With vdW-DF3-opt2, we obtain for AlFeSi2 (space group Cmcm, orthorhombic) (+1.5% uniaxial strain parallel to [001]) a calculated energy gap of 0.00 eV.